When orthorhombic B4 Mg1 Si1 in Cmmm, no. 65 is calculated with MACE-MPA-0 (machine-learned potential), the enthalpy of formation is 0.11 eV/atom.

We ran MACE-MPA-0 (machine-learned potential) on V2Al5Fe in P-4m2 (remark: not the ground state) and found that its c11 is 140.3 GPa, its c12 is 156.5 GPa, its c13 is 102.4 GPa, its c33 is 180.4 GPa and its c44 is 81.36 GPa.